1. MgO(100) (initially clean) + 11.4 HCl(ads) per nm², surface unit cell of 1.41 nm²: r2SCAN+rVV10 (remark: a rebuilt layer, which a real surface needn't reach; from a provisional projection) ⟨ICOHP⟩ of intact Mg–O back bonds, before modification, surface Mg sites taking up 1 added Cl -1.37 eV, mean ICOHP per intact Mg–O back bond in the modified surface, surface Mg carrying 1 added Cl -1.30 eV
2. interstitial H in non-crystalline Ga-Zn oxide of metal ratio Ga:Zn = 1:5, number of atoms: 150, sample index: 4, Fermi level: CBM, reference: ½H2: HSE06 (relaxed in HSE06) (remark: a learned potential made the glass; not checked against measurements) E_form (q = +1, most stable site) -0.66 eV, formation energy at the most stable site in charge state -1 (hydride only at charge -1) 0.10 eV